tetragonal CuGaSe$_{2}$ (101) on hexagonal BN (0001)
functional: r2SCAN+rVV10
work of separation: 0.238 J/m²
shortest distance across: 3.23 Å
interface dipole: 0.135 eV

tetragonal PrOCl (001) on cubic GaAs (100)
functional: r2SCAN+rVV10
work of separation: 0.515 J/m²
shortest distance across: 2.79 Å
interface dipole: -0.0944 eV

body-centered tetragonal In (101) on tetragonal FeNi (101), fit 2
functional: r2SCAN+rVV10
work of separation: 2.49 J/m²
shortest distance across: 2.54 Å
contact potential: -1.02 eV

orthorhombic perovskite CaHfO$_{3}$
functional: r2SCAN
density: 6.98 g/cm³
energy above competing phases: -38 meV/atom
cohesive energy: 7.05 eV/atom

P63/mmc Re(0001) on Pnma SnSe(100)
functional: r2SCAN+rVV10 with HSE06 band edges
remark: this method failed a lab check: a barrier's change between two metals on one substrate
electron barrier: 0.584 eV
hole barrier: 0.399 eV

Nb$_{3}$Te$_{2}$ in I4/mmm, no. 139
functional: r2SCAN
energy of formation: -0.4 eV per atom

Li-terminated LiAlO$_{2}$ (101) with an Ag (111) overlayer
functional: r2SCAN+rVV10
spacing: 2.06 Å

Fm-3m Ag(100) on P213 FeSi(100)
functional: r2SCAN+rVV10 with HSE06 band edges
remark: this method failed a lab check: a barrier's change between two metals on one substrate
electron barrier: 0.794 eV
hole barrier: 0.661 eV

Al3W on amorphous ZrO2
functional: r2SCAN
remark: a learned potential made the glass; this method failed a lab check: effective work function on HfO₂
effective work function: 3.67 eV

antiperovskite Ti$_{3}$AlN (110) on cubic MgTe$_{2}$ (110)
functional: r2SCAN+rVV10
remark: this method failed a lab check: work of separation
work of separation: 3.25 J/m²

corundum-structured Ga$_{2}$O$_{3}$ (0001) with an In (101) overlayer
functional: r2SCAN+rVV10
remark: this method failed a lab check: a work of adhesion's change between two substrates
work of separation: 0.940 J/m²
work of adhesion (at most twice the metal's surface energy): 0.943 J/m²
contact angle: 34.5 degrees

Fm-3m YSb(100) on C2/m As2Te3(201)
functional: r2SCAN+rVV10
shortest distance across: 3.06 Å
interface dipole: -0.310 eV